compound & functional & remark & result \\
\hline
Ti (0001)/monolayer MoSe$_{2}$ contact & r2SCAN+rVV10 & - & unrelaxed W$_{sep}$ 1.863 J/m²; interlayer distance 2.301 Å; contact work function 4.652 eV; change in vacuum level upon adsorption of the 2D material -0.151 eV \\
HfO$_{2}$ (001) [P4$_{2}$/nmc] (distorted by relaxation)/Ti (0001) [P6$_{3}$/mmc] junction & r2SCAN+rVV10 & an idealized interface; this method failed its lab check & inverse interface capacitance 1/C$_{i}$ (ions relaxed) -1.3 m²/F; relaxed-ion interfacial contribution to the equivalent oxide thickness -0.4 Å \\